| Compound | System | Method | Remark | Quadrupole coupling C_Q of ⁶⁷Zn [MHz] | Field-gradient asymmetry η |
|---|---|---|---|---|---|
| Ga-Zn-O in the amorphous phase (Ga:Zn at. ratio 1:2) | Zn atom (with a share of the trapped electrons; neighbours O at 1.95, 1.99 and 2.17 Å; nearest metal Zn at 2.49 Å; 1.84 Å from the defect) at an O vacancy (charge 0; the missing O was bonded to 4 Zn; nearest metals Zn at 1.5 Å, Zn at 1.5 Å, Zn at 1.8 Å, Ga at 2.9 Å and Zn at 3.0 Å) | LAK on r²SCAN geometries | such values missed their lab check; a learned potential made the glass | 22.7 | 0.18 |
| In-Zn-O in the amorphous phase (In:Zn at. ratio 1:5) | Zn atom (bonded to 3 O; to 4 O without the defect; 2.64 Å from the defect) at an O vacancy holding one H (charge +1; as H on metal; the missing O was bonded to 4 Zn; nearest metals Zn at 2.0 Å, Zn at 2.1 Å, Zn at 2.2 Å, Zn at 2.6 Å and Zn at 3.6 Å) | r2SCAN | such values missed their lab check; a learned potential made the glass; includes a lasting rearrangement of the glass | 48.3 | 0.10 |